c-indium oxide, Ir atom occupying an In lattice site, charge 0, on the In site with 6 O at 2.18 Å, atom: O with 1 Ir at 2.09 Å and 3 In at 2.16 to 2.22 Å, 2.1 Å from the defect | r2SCAN ΔSCF (remark: such values missed their lab check) | O 1s core-level shift (CLS) referenced to the ideal bulk crystal 0.12 eV | O 1s BE shift due to initial-state effects, relative to the perfect lattice 0.25 eV | final-state relaxation contribution to the O 1s BE shift from the perfect-lattice value -0.13 eV
gas-phase DEA channel AlO(OH) + e⁻ → AlO + OH⁻ | r2SCAN-D4//ωB97X-D3(BJ) (remark: not checked against measurements) | thermodynamic energy threshold E_thr at 0 K 3.00 eV
clean (111) facet of Cu, reaction Ru(tmm)(CO)3 → Ru(tmm)(CO)2* + CO* (Ru(tmm)(CO)3 = tricarbonyl(trimethylenemethane)ruthenium) at a full inhibitor layer of CF3COOH (bound by CF3COOH → C2O2F3* + ½ H2; 6.1 per nm²), surface cell area 1.48 nm² | rev-vdW-DF2//r2SCAN+rVV10 (remark: not checked against measurements; a surface atom is drawn up, over an unknown barrier) | reaction energy before product desorption, relative to the separated reactants 1.66 eV
one nickel atom replacing a host atom in the outermost atomic plane of the stepped (321) face of molybdenum | rev-vdW-DF2 | height h of Ni above the top atoms of the bare surface -0.18 Å | Δr(Ni) relative to the lattice site 0.18 Å | Ni–Mo NN distance 2.42 Å | net Bader charge of Ni -0.52 e | maximum host-atom displacement 0.07 Å